tetragonal Ba2ZrS4(110) with a tetragonal CuInSe2(101) overlayer / r2SCAN+rVV10 with HSE06 band edges / valence offset (film less substrate) 0.98 eV / conduction offset (film less substrate) 0.36 eV
rhombohedral AgScO2(01-12) with a monoclinic Y2SiO5(10-1) overlayer / r2SCAN+rVV10 with HSE06 band edges / valence offset (film less substrate) -1.46 eV / conduction offset (film less substrate) 1.58 eV
tetragonal ZnSnAs2(101) with a tetragonal CdSnAs2(101) overlayer, coincidence cell 2 / HSE06 hybrid DFT (remark: not checked against measurements) / valence offset (film less substrate) 0.02 eV / conduction offset (film less substrate) -0.46 eV
cubic ZnSe(110) with a tetragonal HgCdTe2(100) [zincblende (110)] overlayer / r2SCAN+rVV10 with HSE06 band edges / valence offset (film less substrate) 0.79 eV / conduction offset (film less substrate) -1.12 eV
rhombohedral GeTe(11-20) with an orthorhombic Mg2PN3(100) overlayer / r2SCAN+rVV10 with HSE06 band edges / valence offset (film less substrate) -1.25 eV / conduction offset (film less substrate) 3.20 eV
orthorhombic Ta3N5(001) with a monoclinic PbTi3O7(100) overlayer / r2SCAN+rVV10 with HSE06 band edges / valence offset (film less substrate) -1.85 eV / conduction offset (film less substrate) -0.80 eV
F-43m TaRuSb(110) on P42/nmc ZrO2(100) / r2SCAN+rVV10 with HSE06 band edges / valence offset (film less substrate) 3.74 eV / conduction offset (film less substrate) -0.71 eV
orthorhombic K2Se3(110) with a tetragonal Rb2HgO2(101) overlayer / r2SCAN+rVV10 with HSE06 band edges / valence offset (film less substrate) -0.42 eV / conduction offset (film less substrate) 1.49 eV
cubic GeTe(100) with a tetragonal MgSb2O6(100) overlayer / r2SCAN+rVV10 with HSE06 band edges / valence offset (film less substrate) -3.70 eV / conduction offset (film less substrate) -0.71 eV
tetragonal MgGeP2(101) with a tetragonal AgAlS2(101) overlayer, coincidence cell 2 / r2SCAN+rVV10 with dielectric-dependent hybrid r2SCAN band edges (remark: this method missed its lab check) / valence offset (film less substrate) -0.65 eV / conduction offset (film less substrate) 0.89 eV
tetragonal AlInP2(112) [zincblende (110)] with a tetragonal ZnSnP2(110) overlayer, coincidence cell 2 / HSE06 hybrid DFT (remark: not checked against measurements) / valence offset (film less substrate) 0.29 eV / conduction offset (film less substrate) -0.17 eV
tetragonal MgGeAs2(110) with a tetragonal CdGeAs2(110) overlayer / r2SCAN+rVV10 (remark: not checked against measurements) / valence offset (film less substrate) 0.33 eV / conduction offset (film less substrate) -0.77 eV